Within hybrid DFT (HSE06), a (110) thin film of TiZrMg2 (roughly 8 angstroms thick) is found to have a work function of 3.50 eV.
Au_Pt in a sheet of PdPtTe3S (1 in every 4 substituted) was studied in hybrid DFT (HSE06) (remark: doubtful), where its work function equals 4.43 eV.
Within DFT (r2SCAN), a (001)-oriented Mo2WGe6 surface [Fmmm] (14.0 Å thick film) is found to have a work function of 4.23 eV.
Within DFT (PBEsol), the (100) surface of V3C [Pmmn] (4.1 Å film) is found to have a work function of 4.48 eV.
Within DFT (r2SCAN), the (10-10) surface of Hf6PtP2 [P-62m] (12.7 Å film) is found to have a work function of 3.92 eV.
a (110)-oriented Bi2SnHg surface [Fm-3m] (13.5 Å thick film) was studied in DFT (r2SCAN), where its work function equals 4.10 eV.
a (11-20)-oriented V2Ta2CN3 surface [P3m1] (7.8 Å thick film) was studied in DFT (r2SCAN), where its work function equals 3.93 eV.
Within DFT (r2SCAN), the (110) surface of VMo3 [Fm-3m] (6.5 Å film) is found to have a work function of 4.76 eV.
The (100) surface of LaHf2Ir2 [I4/mmm] (8.9 Å film) was studied in DFT (PBEsol), where its work function equals 3.74 eV.
a (010)-oriented AlGaPtSc surface [Cmc21] (9.7 Å thick film) was studied in optB88-vdW, where its work function equals 3.70 eV.
A (100) thin film of MoW (ca. 8 Å thick, outermost molybdenum exchanged for ruthenium) was studied in DFT (r2SCAN), where its work function equals 4.12 eV.
The (100) surface of YFe2BSi [I4mm] (3.7 Å film) was studied in HISS (remark: doubtful), where its work function equals 3.30 eV.
Within mBEEF, a free-standing 2D crystal of tantalum triselenide [P21/m] (1L) is found to have a work function of 5.38 eV.
Within DFT (LDA), a (311)-oriented platinum surface (5.9 Å thick film) is found to have a work function of 6.28 eV. Experiment gives Pt (Fm-3m) a work function of 5.3 eV (electrode metal).
The (100) surface of Ag4ZnIn2 [C2/m] (17.4 Å film) was studied in r2SCAN+D3(BJ)-ATM (remark: doubtful), where its work function equals 3.98 eV.
Within hybrid DFT (HSE06), a (10-10)-oriented AuPd2Y3Mg3 surface [P-62m] (12.9 Å thick film) is found to have a work function of 3.20 eV.
a (11-20)-oriented In4Ag2Au3 surface [P3m1] (9.0 Å thick film) was studied in HSEsol, where its work function equals 4.41 eV.
Within HISS, a (100)-oriented CrB-type GaSc surface (4.0 Å thick film) is found to have a work function of 3.22 eV.
A free-standing 2D crystal of GeSeTe [Pmm2] (2 monolayers) was studied in DFT (LDA) (remark: doubtful), where its work function equals 4.54 eV.
Within N12, a (101)-oriented Sn4Cu surface [P4/nbm] (8.6 Å thick film) is found to have a work function of 3.70 eV.
Within DFT (r2SCAN), the (001) surface of Au5Ag6Zn [Immm] (18.1 Å film) is found to have a work function of 4.55 eV.
Within hybrid DFT (HSE06), the (100) surface of ScTi2PtN [I4/mcm] (8.5 Å film) is found to have a work function of 3.02 eV.
Within HSE12s, a (110) thin film of ZnAg5Mg4 (ca. 9 Å thick, outermost magnesium exchanged for cadmium) is found to have a work function of 4.41 eV.
a (100)-oriented NbZrLaN3 surface [P21/m] (11.2 Å thick film) was studied in DFT (r2SCAN), where its work function equals 2.96 eV.